Computed values

Formula, Space group, System, Functional, Remark, Result
La2Pd2ZnSn, Pc, +2.4% biaxial strain in the (100) plane, PET-OMAD-S (machine-learned potential), doubtful: it relaxed to a cell whose proportions differ from the given one's by over 8%, V/N 23.4 Å^3/atom
ordered Zr0.5Hf0.5O2, Pnc2, -, SevenNet-0 (machine-learned potential), -, V/N 12.7 Å^3/atom
V4Fe4Ga7, I4/mmm, -, PBE, -, "computed band gap on the k-point mesh, which may exceed the true gap (0 if below 0.1 eV) 0.00 eV"
pyrochlore Lu2Ti2O7, Fd-3m, -2% biaxial strain in the (001) plane, PBE, -, total energy per atom referenced to zero strain 11.32 meV atom⁻¹; average in-plane stress (tensile positive) -8.014 GPa